DFT results

CaMg5Se6 (C2/m, No. 12), (100) in-plane biaxial strain of +1%, no out-of-plane cell relaxation by r²SCAN -> lowest optical phonon at the zone centre (negative if imaginary) 88.29 cm⁻¹, mean electronic relative permittivity 5.687, long-wavelength refractive index (mean over directions) 2.385
CdY2O4 (Cmcm, No. 63) by HSE -> calculated band gap 4.3 eV